Formula & Case & Theory & Remark & Principal component of the ¹⁹⁷Au HFC tensor with the smallest absolute value [MHz] & Principal component of the ¹⁹⁷Au HFC tensor with the middle absolute value [MHz] & Largest-magnitude principal value of the ¹⁹⁷Au hyperfine tensor [MHz] & Core-polarization contribution to the isotropic ¹⁹⁷Au hyperfine coupling [MHz] \\
\hline
4H-silicon carbide & Au_Si center, 4H polytype, charge 0, spin 3/2, on the hexagonal site of Si, about C3v symmetry, nucleus: Au with 4 C at 2.12 to 2.13 Å, part of the defect and with the most spin & hybrid DFT (HSE06) & transition-metal guests' couplings missed their lab check; the orbital term is left out, and may be large & -75.9 & -75.9 & -76.3 & -18.0 \\